With rev-vdW-DF2, we obtain for the reaction Mo(N(CH3)2)* + H* → Mo* + HN(CH3)2* on Mo(110) (remark: the saddle is only one stage's, and another may be higher; DFT didn't follow the whole path) a Mo-N bond length in the transition state (breaking bond) of 2.22 angstrom, a N-H bond length in the transition state (forming bond) of 1.40 angstrom, an imaginary frequency of the transition state (magnitude, rigid slab) of 1175 cm^-1, a Bader charge on the adsorbate in the transition state (net) of -0.19 e and a zero-point energy contribution to the forward activation barrier of -0.03 eV.

With HSE06 (relaxed in HSE06), we obtain for nitrogen substituting for oxygen in amorphous InGaZnO4 (at an O site originally bonded to Ga at 1.84 Å, Zn at 1.96 Å, In at 2.19 Å, Fermi level at the conduction band minimum, against ½N2 and ½O2) (remark: a learned potential made the glass; not checked against measurements, and a related check on crystals missed; one site in one model) an E_f (q = 0) of 4.45 eV.

With r2SCAN, we obtain for N on the O site next to a vacancy on the O sublattice in monoclinic Ga2O3 (charge +1, on the Ga site with 4 O at 1.84 to 1.87 Å, the O site with 4 Ga at 1.87 to 2.08 Å and the O site with 4 Ga at 1.87 to 2.08 Å, atom: Ga with 4 O at 1.87 to 2.17 Å and 1 N at 1.94 Å, 1.9 Å from the defect) a ground-state Bader charge of Ga of 1.87 e and a shift in the QTAIM atomic charge of Ga from its value in the defect-free crystal of -0.13 e.

With HSE06 ΔSCF, we obtain for an O atom (bonded to 1 H at 0.99 Å, 1 Ga at 1.96 Å, 1 Zn at 2.24 Å and 1 In at 2.47 Å; bonded to the added H; 4.0 Å into the amorphous InGa3Zn2O8 from the interface) at W on Ga's site with added H (charge +4; 2.8 Å into the amorphous InGa3Zn2O8 from the interface) in a stack of a-Al2O3 on a-InGa3Zn2O8 (remark: atoms' shifts narrowly missed their lab check; one small model of the interface; includes a wider rearrangement of the stack; a lower structure may be missing) an oxygen 1s binding energy minus its average over the interior of the amorphous InGa3Zn2O8 lacking the defect of 1.82 eV.

With B2GP-PLYP-D3(BJ)//ωB97X-D3(BJ), we obtain for the gas-phase EI fragmentation CH3CHF2 + e⁻ → [CH3CHF]⁺ + F + 2e⁻ (parent molecule: 1,1-difluoroethane) (remark: this method's mean absolute error is over its lab check's limit) a 0 K thermochemical threshold energy of 12.94 eV.

Calculations on the gas-phase protolysis Mo(CH2CHCH2)Cp(CO)2 + HCl → MoCpCl(CO)2 + CH3CHCH2 with transition-state theory with Eckart tunneling on ωB97M-V//ωB97X-D3(BJ) (remark: this method missed its lab check on rates) yield a log₁₀[k∞(100 °C)/(cm³ molec⁻¹ s⁻¹)] of -25.3, a log₁₀[k∞(200 °C)/(cm³ molec⁻¹ s⁻¹)] of -22.8, a log₁₀[k∞(300 °C)/(cm³ molec⁻¹ s⁻¹)] of -21.1 and a log₁₀[k∞(400 °C)/(cm³ molec⁻¹ s⁻¹)] of -19.9.

With PBEsol on r²SCAN geometries, we obtain for Cu substituting for Ti in amorphous Ti42Si8N50 (mean over sites) (remark: not checked against measurements; a learned potential made the glass; other atoms move most in some hops; some hops end in hardly any well; some hops differ from the host atom's; sites were chosen for an easy hop of the host's atom) a vacancy-mechanism activation energy referenced to Ti self-diffusion, ΔEm − Eb with Eb positive for attraction of -0.81 eV.

Calculations on P on Al's site in alpha-Al2O3 (space group R-3c) (charge +1, spin 1/2, about C3 symmetry, nucleus: O with 3 Al at 1.81 to 1.94 Å, 2.23 Å from the atom with the most spin, mean of 3 alike) with DD-PBE0 on HSE06 geometries (remark: this charge is never the stable one) yield a ¹⁷O A_iso of -72.5 MHz, an anisotropic ¹⁷O hyperfine coupling constant b (A∥ = a + 2b) of -17.3 MHz, an oxygen-17 quadrupole coupling constant (QCC) of 2.18 MHz and a spin density integrated over the atom's Voronoi cell of 0.105 electrons.

With ωB97M-V//PBE0-D3(BJ), we obtain for the gas-phase reaction Cu(iPr-amd) → Cu + iPr-amd (iPr-amd: N,N'-diisopropylacetamidinato) (remark: not checked against measurements) a bond dissociation enthalpy (BDE) at 298 K of 268.5 kJ/mol, a reaction free energy at 298 K and 1 bar of 229 kJ/mol, a reaction free energy at 500 K and 1 bar of 201 kJ/mol and a reaction free energy at 700 K and 1 bar of 173 kJ/mol.

With LAK + Landauer transport, we obtain for the asymmetric 56° grain boundary (5 -1 2)/(2 -1 -1) in FeB-type TiSi (remark: the same calculation in r2SCAN missed its lab check on pure metals' clean boundaries; a lower structure may exist) a RA of 6.19 fΩ m², an average electron reflection coefficient of 59.5 % and a Landauer conductance per unit area of 0.09612 ×10¹⁵ S/m².

Calculations on the decomposition of surface-bound Si2H6 to surface-bound SiH3SiH2 and H on Rh(111) with 4.0 coadsorbed Cl atoms per nm² (1.01 nm² cell) with optB88-vdW//rev-vdW-DF2 (remark: the same calculation in rev-vdW-DF2 missed its lab check on clean surfaces' barriers; a bond is so stretched that an adsorbate may be little more than its pieces; an adsorbed state may be short-lived; the saddle is mainly another motion than the bond's breaking) yield a reverse activation energy relative to the separately adsorbed products of 2.77 eV.

With optB88-vdW//rev-vdW-DF2, we obtain for the reaction of adsorbed NH3 with adsorbed I to form adsorbed NH2 and adsorbed HI on the Si-terminated (10-12) facet of NbSi2 (remark: the same calculation in rev-vdW-DF2 missed its lab check) an activation energy relative to the separately adsorbed reactants of 1.38 eV.

With ωB97M-V without VV10//ωB97X-D3(BJ), we obtain for gaseous Mo(CO)3(NH3) (name: amminetricarbonylmolybdenum) a dipole moment μ of 9.58 D.

With PBE0-D4//rev-vdW-DF2, we obtain for the sublimation Ti2(C6H15NSi)2(NMe2)4(s) → Ti2(C6H15NSi)2(NMe2)4(g) (C6H15NSi has SMILES CC[Si]([N-2])(CC)CC) (molecular crystal, space group P21/c, 2 formula units per primitive cell) (remark: the same calculation in rev-vdW-DF2 missed its lab check on differences between like compounds) a sublimation energy at 0 K without ZPE of 121.1 kJ/mol, a latent heat of sublimation at 298 K of 119.4 kJ/mol and a D4 dispersion contribution to the static sublimation energy of 139.7 kJ/mol.

Calculations on interstitial F at the Σ7 (321)[-111] symmetric tilt grain boundary in CsCl-type NiAl (1.09 solute atoms per nm²) with r2SCAN (remark: not checked against measurements) yield an energy of segregation from the same kind of site in bulk NiAl to the most stable site (negative if bound) of -1.88 eV.

Calculations on one Ar atom on free-standing monolayer h-BN with a divacancy with transition-state theory on RPBE-D3(0) on r²SCAN+rVV10 geometries (remark: not checked against measurements; bonds of the sheet break open; rough, by a factor of ten or more; no tunnelling) yield a base-10 logarithm of the membrane-crossing rate per opening in s⁻¹ from the gas phase at 1 bar and 25 °C of -52.7 and a base-10 logarithm of the membrane-crossing rate per opening in s⁻¹ from the gas phase at 1 bar and 400 °C of -20.1.

Calculations on an H atom (neighbours Ga at 1.58 Å (which has 3 O), Zn at 1.65 Å (2 O); nearest O at 2.28 and 2.39 Å; H at 2.25 Å) at an O vacancy holding two H (charge 0; as two H on metals; the missing O was bonded to 1 In, 1 Ga and 1 Zn; nearest metals Zn at 1.5 Å, Ga at 2.0 Å, In at 2.2 Å, Ga at 2.8 Å and Zn at 3.7 Å) in amorphous In-Ga-Zn-O (In:Ga:Zn = 2:1:1) with HSE06 on r²SCAN geometries (remark: such values missed their lab check, which had only other elements; a learned potential made the glass) yield a C_Q (e²qQ/h) of ²H of 0.092 MHz and an EFG tensor asymmetry of 0.27.

Calculations on Ge2H6 adsorbed on H-passivated Si(100)-2×1 with each dimer atom bonded to one H (1.18 nm² cell) with ωB97M-V//r²SCAN+rVV10 (remark: not checked against measurements) yield a molecular ΔE_ads (negative for binding) of -0.50 eV.

Calculations on O on the S site next to H at an interstitial site in molybdenite (MoS2) (space group P63/mmc, No. 194) (2H polytype, at the measured lattice, charge +1, atom: O with 1 H at 0.98 Å, 3 Mo at 2.17 Å and 1 S at 2.76 Å, part of the defect) with r2SCAN yield a ground-state Bader charge of O of -1.26 e.

With TASK on r²SCAN geometries, we obtain for SnO2 (P42/mnm) with a substitutional tungsten concentration of 1.1×10²¹ cm⁻³ (4.17% of the tin positions) (periodic array of neutral dopants, at the undoped r2SCAN lattice, no spin-orbit coupling) (remark: the same calculation in HSE06 missed its lab check; dopant states pin the Fermi level, so the carrier count is an estimate) a rigid-band blue shift of the absorption edge of the undoped host at the same electron density of 0.876 eV, an optical effective mass for the same electron doping modeled by a rigid Fermi-level shift in the undoped host of 0.349 m_0 and an unscreened plasma energy of the undoped host in the rigid-band approximation at the same electron concentration of 1.40 eV.

Calculations on Hf on C's site in 4H-SiC (space group P63mc) (4H polytype, hexagonal (h) C site, charge +2, Hf relaxed off the site, like an interstitial beside a vacancy, no free-carrier scattering, 1e20 defects/cm³) with HSE06 (partly with r²SCAN force constants) + T-matrix and Boltzmann transport (remark: the same calculation in r2SCAN missed its lab check on dopants that give free carriers; from a small supercell, whose images affect the defect strongly) yield an average phonon-defect scattering rate at 2 THz due to the mass difference only of 3.9 ns⁻¹, an average phonon-defect scattering rate at 3 THz due to the mass difference only of 46 ns⁻¹, an average phonon-defect scattering rate at 4 THz due to the mass difference only of 610 ns⁻¹, an average phonon-defect scattering rate at 6 THz due to the mass difference only of 140 ns⁻¹, an average phonon-defect scattering rate at 8 THz due to the mass difference only of 65 ns⁻¹ and an average phonon-defect scattering rate at 12 THz due to the mass difference only of 79 ns⁻¹.

Calculations on the Σ5 (001) twist grain boundary in bcc Nb with r²SCAN + Landauer transport (remark: this method missed its lab check) yield a RA of 0.690 fΩ m², an average electron reflection coefficient of 57.1 % and a Landauer conductance per unit area of 0.8278 ×10¹⁵ S/m².

With scalar-relativistic PBE0, we obtain for a neutral Co atom interacting with a neutral Xe atom in vacuum (lowest electronic state found, classical scattering by the repulsive part of the potential, by centre-of-mass energy) (remark: not checked against measurements) a diffusion cross section at 100 eV of 4.40 Å², a diffusion cross section at 300 eV of 2.78 Å², a diffusion cross section at 1000 eV of 1.53 Å² and a diffusion cross section at 3000 eV of 0.810 Å².

Calculations on CH3CNCH2 adsorbed on Co/Si-terminated CoSi2(110) with optB88-vdW//rev-vdW-DF2 (remark: the same calculation in rev-vdW-DF2 missed its lab check) yield a formation energy E_f with respect to gaseous CH4, NH3 and H2 of 2.52 eV.